Simulation summary

BaSm2O4 [Pnma] was studied in r²SCAN, where its bulk modulus B equals 113 GPa.

Zr4BN2 [Cmcm] was studied in r2SCAN+rVV10, where its bulk modulus B equals 202 GPa.

Ba3Bi2O6 [I4/mmm] was studied in r²SCAN, where its bulk modulus B equals 78 GPa.

Within r²SCAN, VNi4Ge [C2/m] is found to have a bulk modulus B of 219 GPa.